Relaxed structures from a DFT study of the aqueous equilibrium [Ru(OH)4(H2O)2] + C2H8O7P2 ⇌ [Ru(C2H5O7P2)(OH)(H2O)2] + 3 H2O; ligand, in any protonation state: 1-hydroxyethane-1,1-diphosphonate

They can include metastable forms and fragments. Learned potentials proposed many of the starting structures.

A dissolved species (2 C, 12 H, 11 O, 2 P and 1 Ru atoms, triplet), relaxed in B3LYP-D4 in a continuum of water:
28
pbc="F F F"
Ru -0.443 0.598 -1.899
O -0.949 -0.996 -0.625
P -1.296 -0.753 0.845
O -2.178 0.429 1.126
O -1.919 -2.136 1.318
C 0.301 -0.475 1.754
C 0.844 -1.739 2.416
O 0.101 0.524 2.756
P 1.529 0.193 0.535
O 0.773 1.195 -0.372
O 2.566 1.018 1.412
O 2.261 -0.864 -0.229
H 0.135 -2.086 3.181
H 0.989 -2.538 1.677
H 1.81 -1.526 2.899
O 0.04 2.104 -2.977
O -1.927 1.782 -1.104
O -1.62 -0.136 -3.169
O 1.103 -0.6 -2.558
H -0.63 1.105 2.477
H -1.689 2.725 -1.045
H 1.694 -0.192 -3.216
H 0.78 1.917 -3.58
H -2.145 1.45 -0.179
H 1.674 -0.838 -1.758
H -1.676 0.389 -3.988
H 2.156 1.595 2.084
H -2.285 -2.144 2.22

A dissolved species (2 C, 10 H, 10 O, 2 P and 1 Ru atoms, triplet), relaxed in B3LYP-D4 in a continuum of water:
25
pbc="F F F"
Ru 0.524 -0.703 1.251
O -1.087 0.473 1.413
P -1.37 1.337 0.152
O -2.714 1.178 -0.473
O -1.062 2.822 0.624
C -0.001 0.792 -0.978
C 0.368 1.797 -2.054
O 1.106 0.502 -0.126
P -0.458 -0.902 -1.622
O -0.413 -1.682 -0.271
O 0.425 -1.408 -2.699
O -1.96 -0.836 -2.135
H -0.498 1.991 -2.705
H 1.19 1.403 -2.668
H 0.685 2.745 -1.596
O 2.204 -1.913 0.96
O 1.411 0.194 2.67
O -0.183 -2.089 2.679
H -1.412 3.524 0.047
H -2.515 -0.211 -1.596
H 2.108 -2.841 1.243
H 2.514 -1.938 0.037
H 1.711 1.084 2.418
H 0.439 -2.774 2.98
H -1.012 -2.544 2.45

A dissolved species (2 C, 12 H, 11 O, 2 P and 1 Ru atoms, triplet), relaxed in B3LYP-D4 in a continuum of water:
28
pbc="F F F"
Ru -0.571 1.556 -0.778
O 1.25 0.993 -0.135
P 1.956 -0.365 -0.411
O 3.401 -0.375 -0.087
O 1.675 -0.764 -1.922
C 1.015 -1.657 0.557
C 1.782 -2.084 1.807
O 0.799 -2.816 -0.255
P -0.645 -1.002 1.042
O -1.22 -0.257 -0.195
O -0.632 -0.169 2.282
O -1.542 -2.291 1.274
H 2.734 -2.546 1.512
H 1.991 -1.222 2.453
H 1.193 -2.818 2.378
O -0.924 2.214 1.2
O -0.063 3.307 -1.234
O -0.158 0.898 -2.544
O -2.552 1.965 -1.386
H 0.939 -0.21 -2.35
H 0.687 -2.546 -1.182
H -1.405 -2.996 0.612
H -0.814 1.421 1.808
H -1.827 2.547 1.345
H -0.143 3.936 -0.492
H -0.926 0.898 -3.14
H -3.209 1.476 -0.857
H -2.792 2.906 -1.302

A dissolved species (2 C, 12 H, 11 O, 2 P and 1 Ru atoms, singlet), relaxed in B3LYP-D4 in a continuum of water:
28
pbc="F F F"
Ru -0.413 -1.79 -0.686
O -0.56 -0.947 1.126
P -0.725 0.584 1.358
O -1.991 1.132 0.793
O -0.718 0.788 2.936
C 0.797 1.445 0.764
C 0.605 2.961 0.849
O 1.847 1.046 1.652
P 1.227 0.868 -0.96
O 0.063 0.038 -1.511
O 2.545 0.166 -0.853
O 1.234 2.129 -1.927
H 1.527 3.468 0.53
H -0.222 3.292 0.208
H 0.386 3.251 1.887
O -2.546 -1.158 -0.579
O 1.332 -2.347 -0.531
O -0.959 -2.337 -2.372
O -0.967 -3.654 0.134
H 0.107 0.519 3.381
H 2.469 0.483 1.154
H 1.986 2.737 -1.817
H -2.923 -1.065 -1.469
H -2.591 -0.258 -0.165
H 1.968 -1.617 -0.735
H -0.757 -1.644 -3.031
H -0.802 -4.397 -0.474
H -1.918 -3.693 0.337

A dissolved species (2 C, 10 H, 10 O, 2 P and 1 Ru atoms, singlet), relaxed in B3LYP-D4 in a continuum of water:
25
pbc="F F F"
Ru 0.123 -1.675 -0.989
O 1.446 -0.245 2.266
P 0.061 -0.504 1.767
O -0.214 -1.829 1.045
O -1.024 -0.452 2.925
C -0.394 0.744 0.459
C -1.883 1.083 0.453
O -0.032 0.163 -0.816
P 0.645 2.254 0.615
O 0.551 3.038 -0.757
O 0.216 3.114 1.735
O 2.137 1.732 0.653
H -2.111 1.739 -0.4
H -2.172 1.591 1.382
H -2.471 0.159 0.355
O 1.786 -2.458 -0.83
O -1.367 -2.728 -1.279
O 0.414 -1.503 -3.072
H -0.832 0.182 3.639
H 0.87 2.563 -1.546
H 2.202 0.972 1.299
H 1.96 -2.716 0.097
H -1.525 -2.835 -2.237
H 1.295 -1.797 -3.367
H 0.32 -0.589 -3.397

A dissolved species (2 C, 14 H, 12 O, 2 P and 1 Ru atoms, singlet), relaxed in B3LYP-D4 in a continuum of water:
31
pbc="F F F"
Ru 0.227 1.94 -0.084
O 2.504 -0.736 0.323
P 1.617 -1.723 -0.389
O 2.087 -1.827 -1.925
O 1.519 -3.13 0.135
C -0.153 -1.112 -0.475
C -0.889 -1.885 -1.595
O -0.328 0.25 -0.784
P -1.015 -1.57 1.093
O -0.935 -3.143 1.176
O -0.084 -0.999 2.256
O -2.402 -1.048 1.167
H -0.737 -2.969 -1.522
H -0.498 -1.537 -2.56
H -1.966 -1.669 -1.555
O 1.366 1.21 1.482
O 1.766 2.207 -1.088
O -0.858 2.775 -1.701
O 0.092 3.58 0.841
O -1.71 1.685 1.059
H -0.02 -3.433 0.879
H 2.396 -0.983 -2.298
H -1.485 3.467 -1.427
H 1.917 0.445 1.092
H 2.572 1.881 -0.648
H -0.428 -1.126 3.16
H 0.556 3.54 1.697
H 0.777 0.741 2.105
H -2.383 2.284 0.7
H -1.396 2.099 -2.152
H -2.111 0.784 1.036

A dissolved species (2 C, 12 H, 11 O, 2 P and 1 Ru atoms, singlet), relaxed in B3LYP-D4 in a continuum of water:
28
pbc="F F F"
Ru 1.273 1.876 -1.191
O -0.367 0.638 -0.936
P -0.426 -0.877 -0.823
O -1.239 -1.474 -2.054
O 0.898 -1.584 -0.743
C -1.398 -1.299 0.69
C -1.739 -2.792 0.708
O -2.564 -0.48 0.676
P -0.413 -0.876 2.203
O -0.345 0.722 2.252
O -0.968 -1.46 3.442
O 1.081 -1.277 1.91
H -2.345 -3.018 1.597
H -0.829 -3.408 0.74
H -2.314 -3.055 -0.191
O 0.293 2.694 -2.537
O 2.839 3.254 -1.482
O 1.154 2.432 0.561
O 2.491 0.538 -1.572
H -3.247 -0.89 1.231
H -1.148 1.152 2.596
H 2.074 -0.349 -1.442
H 0.79 3.452 -2.902
H -2.03 -0.972 -2.321
H 3.68 2.824 -1.719
H 0.498 1.888 1.055
H 3.031 3.782 -0.686
H 1.269 -1.441 0.939

A dissolved species (2 C, 10 H, 10 O, 2 P and 1 Ru atoms, singlet), relaxed in B3LYP-D4 in a continuum of water:
25
pbc="F F F"
Ru 0.122 -1.676 -0.984
O 1.436 -0.24 2.272
P 0.052 -0.498 1.768
O -0.222 -1.824 1.049
O -1.037 -0.441 2.922
C -0.396 0.747 0.456
C -1.884 1.089 0.443
O -0.03 0.163 -0.816
P 0.645 2.256 0.612
O 0.557 3.039 -0.761
O 0.215 3.118 1.731
O 2.137 1.732 0.655
H -2.107 1.743 -0.412
H -2.176 1.6 1.37
H -2.473 0.166 0.345
O 1.783 -2.462 -0.819
O -1.369 -2.727 -1.276
O 0.418 -1.504 -3.067
H -0.846 0.192 3.637
H 0.876 2.562 -1.549
H 2.199 0.973 1.303
H 1.953 -2.718 0.11
H -1.525 -2.836 -2.235
H 1.267 -1.872 -3.371
H 0.404 -0.582 -3.383

A dissolved species with 12 outer waters (2 C, 34 H, 22 O, 2 P and 1 Ru atoms, triplet), relaxed in B3LYP-D4 in a continuum of water:
61
pbc="F F F"
Ru 0.059 0.004 1.197
O -1.607 1.115 1.466
P -2.03 1.934 0.218
O -3.42 1.668 -0.28
O -1.764 3.438 0.581
C -0.765 1.409 -1.032
C -0.559 2.397 -2.167
O 0.437 1.195 -0.295
P -1.196 -0.311 -1.579
O -0.984 -1.061 -0.23
O -0.377 -0.821 -2.714
O -2.734 -0.344 -1.967
H -1.496 2.544 -2.723
H 0.207 2.019 -2.859
H -0.231 3.366 -1.766
O 1.709 -1.123 0.801
O 1.012 1.044 2.457
O -0.45 -1.336 2.703
H -2.164 4.17 -0.045
H -3.266 0.268 -1.39
H 1.77 -1.95 1.354
H 1.823 -1.371 -0.182
H 0.898 2.022 2.293
H 0.188 -2.091 2.788
H -1.375 -1.739 2.636
O 1.999 -1.733 -1.693
H 2.732 -1.147 -2.022
H 1.176 -1.423 -2.143
O 0.55 -5.009 0.643
H 0.55 -5.964 0.808
H 1.113 -4.868 -0.167
O 1.447 -3.214 2.416
H 1.153 -3.978 1.849
H 2.116 -3.55 3.03
O 3.062 1.921 -0.67
H 2.1 1.722 -0.624
H 3.388 1.684 0.228
O -2.764 -2.541 2.476
H -3.491 -1.948 2.231
H -2.539 -3.038 1.645
O 2.029 -4.466 -1.553
H 2.949 -4.763 -1.484
H 2.081 -3.482 -1.64
O 3.902 0.037 -2.435
H 3.666 0.75 -1.781
H 4.806 -0.229 -2.208
O -4.317 3.389 -2.243
H -5.275 3.521 -2.182
H -4.102 2.707 -1.564
O 3.742 1.179 1.952
H 4.134 0.292 1.941
H 2.798 1.03 2.199
O 0.699 3.696 1.958
H 0.576 4.209 2.771
H -0.165 3.74 1.498
O -1.852 -3.658 0.179
H -1.049 -4.198 0.356
H -1.5 -2.773 -0.061
O -2.74 5.18 -0.978
H -3.266 5.837 -0.497
H -3.393 4.641 -1.501

A dissolved species with 12 outer waters (2 C, 36 H, 23 O, 2 P and 1 Ru atoms, triplet), relaxed in B3LYP-D4 in a continuum of water:
64
pbc="F F F"
Ru -0.234 0.185 -0.894
O -0.704 -1.35 0.404
P -1.234 -1.107 1.834
O -2.206 0.044 1.94
O -1.79 -2.459 2.37
C 0.232 -0.639 2.872
C 0.786 -1.795 3.702
O -0.146 0.425 3.75
P 1.545 0.005 1.731
O 0.834 0.922 0.685
O 2.489 0.9 2.597
O 2.326 -1.106 1.088
H 0.027 -2.123 4.425
H 1.056 -2.645 3.062
H 1.682 -1.471 4.252
O 0.215 1.681 -2.049
O -1.859 1.29 -0.283
O -1.259 -0.701 -2.205
O 1.46 -0.855 -1.398
H -0.907 0.887 3.355
H -1.673 2.272 -0.306
H 2.111 -0.248 -1.866
H 1.103 1.584 -2.451
H -2.121 0.981 0.642
H 1.901 -1.136 -0.545
H -1.455 -0.124 -2.998
H 2.151 1.816 2.923
H -2.274 -3.061 1.633
O 3.734 2.852 -0.751
H 2.931 3.231 -0.32
H 4.2 3.61 -1.135
O 4.169 -2.616 2.478
H 5.022 -2.436 2.058
H 3.524 -2.067 1.975
O 2.893 1.014 -2.541
H 3.513 0.911 -3.277
H 3.285 1.683 -1.916
O 1.422 3.575 0.614
H 1.188 2.617 0.617
H 0.657 3.988 0.168
O -0.696 -4.833 -0.644
H -0.764 -5.749 -0.953
H -0.604 -4.288 -1.467
O -0.463 -3.258 -2.868
H -0.748 -2.34 -2.647
H -1.075 -3.548 -3.561
O -3.604 -1.829 -1.172
H -4.038 -1.116 -0.679
H -2.779 -1.421 -1.519
O -3.891 1.544 -2.306
H -4.273 2.425 -2.171
H -3.301 1.407 -1.537
O -2.882 -3.814 0.583
H -2.117 -4.257 0.128
H -3.187 -3.122 -0.059
O -1.748 1.213 -4.034
H -1.037 1.664 -3.531
H -2.571 1.453 -3.547
O -0.991 3.734 -0.837
H -1.559 4.325 -1.356
H -0.49 3.182 -1.49
O 1.759 3.253 3.286
H 0.915 3.255 3.765
H 1.549 3.584 2.377
